DFT results

crystal & case & method & remark & result \\
\hline
CFO adsorbed on Ru(0001) precovered with 9.8 O per nm² & 1.02 nm² cell & rev-vdW-DF2 & this method missed its lab check on clean surfaces & formation energy (against H2O(g), CH4(g), HF(g) and H2(g)) 1.96 eV \\
atomic H adsorbed on Ir(211) precovered with 2.2 (EtCp) per nm² & 1.82 nm² cell & r2SCAN+rVV10//rev-vdW-DF2 & the same calculation in rev-vdW-DF2 missed its lab check on clean surfaces & formation energy (against H2(g)) -0.74 eV \\